Computed values

Cr2Fe5Ni (I4/mmm) | MEAM (force field) (remark: without LO-TO splitting) | top zone-centre optical mode 251 1/cm
USi2 (uranium disilicide) (Cmmm) | HSE06 | near-Fermi-level density of states (DOS, window half-width ≈ 0.2 eV) 0.475 states/eV per atom
NiAgCuAl (Pmmm) | HSE12s | theoretical band-gap energy 0.0 eV
MgSn2Cl6 (C2/m) | evGW0@r2SCAN | theoretical direct band gap 5.327 eV
Ag2GeSSe2 (Cmc21), -2.4% biaxial strain in the (001) plane | LDA | theoretical band-gap energy 0.0 eV
Sr2Sc2O5 (P4/mmm), (100)-plane biaxial strain: -0.75% | rigid-ion Morse (force field) | energy difference ΔE with respect to the unstrained lattice 0.793 meV per atom | mean in-plane stress σ_∥ (positive = tensile) -1.180 GPa
C2Cl4N3P (Cmcm) | r2SCAN+D3(BJ) | hole effective mass (harmonic mean over directions) 1.808 m₀
SbOCl (antimony oxychloride) (P4/nmm) | r2SCAN+D4 | theoretical band-gap energy 2.1 eV
CoSeCl (C2/m) | r2SCAN+rVV10 | ΔE_f -0.7 eV atom⁻¹
MnNiV2O7 (C2), uniaxially strained by -4.5% along [001], zero transverse strain | r2SCAN+rVV10 (remark: not the ground state) | magnetic moment per atom 0.6 μB per atom
SrMg2Pd (Cmcm) | HSE06 | ΔE_f -0.5 eV atom⁻¹
C20H12I2N4O4 (Cc) | r2SCAN+D3(BJ) | theoretical band-gap energy 1.3 eV
Cd4HgZnTe6 (P3m1), uniaxially strained by +1% along [0001] | PBEsol | volume per atom 33 Å³/atom
α-lithium antimonide, (0001)-plane biaxial strain: +2.4% | GW (G₀W₀@PBEsol) | theoretical band-gap energy 1.2 eV [experiment: Li3Sb (hexagonal, P63/mmc): band gap 1.0 eV (n-type photocathode)]
LaClAt2 (R3m), +1% biaxial strain in the (0001) plane | HSE06+D3 | a-axis length 4.913 Å | unit-cell edge length c 23.10 Å | density 6.133 g/cc | mean nearest-neighbour distance 3.199 Å | minimum first-shell distance around Cl 2.836 Å | longest Cl bond length in the first coordination shell 2.836 Å
ZrTiGe (P-62m), under 15 GPa pressure | PET-MAD-S 1.6 (machine-learned potential) | volume per atom 17 Å³/atom